Computed values

Task: estimate the rev-vdW-DF2 on r2SCAN+rVV10 geometries result for the reaction Si-O + HBr → Si-Br + H-O of one molecule with one Si-O bond in Si4O5N2 in the amorphous state (at one 1.64 Å bond picked for a low transition state and for a low product, with the attacked Si bonded to 3 O and 1 N, and the leaving O to 2 Si at an angle of 94° to the bond) (remark: barely checked against measurements; a learned potential made the glass; probably about 0.2 eV too low, to judge by coupled cluster on molecules).
Answer: transition-state energy relative to the gas-phase molecule and pristine glass 0.00 eV and reaction barrier measured from the molecule's most stable state beside the bond 0.38 eV